First-principles data

Task: estimate the EAM (force field) result for FeCo3Ni (Cm).
Answer: volume per atom 11.2 A^3/atom